First-principles data

When an O atom (bonded to 2 Ga and 1 Zn at 1.83 to 1.98 Å) (the higher in coupling of 2 such) in amorphous gallium-zinc oxide (1:1 Ga:Zn) (melt-quench model no. 6, without defects) is calculated with HSE06 on r²SCAN geometries (remark: such values missed their lab check; a learned potential made the glass), the quadrupole coupling C_Q of ¹⁷O is 5.01 MHz.